Calculated properties

bare (110)-oriented tungsten surface, surface W atom (bonded to 10 W, and to N of the adsorbate; 0.1 Å above the adsorbate-free surface's top heavy atom; one of 4 alike) beside the adsorbed product of the step Ta(NMe2)5 → Ta(NMe2)4* + NMe2*, at a coverage of 0.88/nm² by r2SCAN ΔSCF on r2SCAN+rVV10 geometries (remark: its lab check passed, but had no case like this; the product may have lower forms) → core-level W 4f7/2 binding energy (from the Fermi level, calibrated to one measured line) 31.28 eV, core-level W 4f7/2 binding-energy shift (relative to the substrate's own line) -0.11 eV, initial-state part of the W 4f7/2 shift (relative to the substrate's own line) -0.01 eV, final-state (screening) part of the W 4f7/2 shift (relative to the substrate's own line) -0.10 eV